Simulation summary

HSE06+D3 gives a two-dimensional (2D) nanosheet of monoclinic ZnPSeS2 (space group C2/m, No. 12) (2L) a cleavage energy Ecl of 0.21 J/m2.
rev-vdW-DF2 gives a sheet of Sn2SSe (space group Pmc21) (1 layer) a cleavage energy Ecl of 0.50 J/m2.